With DFT (PBEsol), we obtain for a neutral lithium-site vacancy in LiMnAsO5 (space group P-1) (32-atom cell) a total spin magnetic moment of the cell of 1 μ_B and a largest atomic spin magnetic moment of 2.485 μ_B. With DFT-LDA, we obtain for In substituting for Zn (site 1 of 3) in Cd5Zn3Se6Te2 (space group R3m) (1 in 9) (remark: doubtful) a total spin magnetic moment of the cell of 0.075 μ_B and a largest atomic spin magnetic moment of 0.020 μ_B. Calculations on chromium incorporated on the zinc sublattice in hexagonal zinc selenide (1 in 18) with TASK yield a total spin magnetic moment of the cell of 4 μ_B and a largest atomic spin magnetic moment of 3.604 μ_B. Calculations on a neutral potassium-site vacancy in KLaO2 (space group P6_3/mmc) (32-atom cell) with r2SCAN+D4 yield a total spin magnetic moment of the cell of 1 μ_B and a largest atomic spin magnetic moment of 0.084 μ_B.